compound	symmetry	system	method	volume [Å³ per atom]
ordered Mg<sub>0.5</sub>Zn<sub>0.5</sub>O	R-3m	biaxial ε<sub>∥</sub> = -0.8%, (0001) plane	PBE	10